r²SCAN+D3(BJ) predicts that tetragonal AlGa₂InP₄ [P4̄m2, tetragonal] (+1% equibiaxial strain in (001)) has a cell volume per atom of 21.5 Å³ per atom.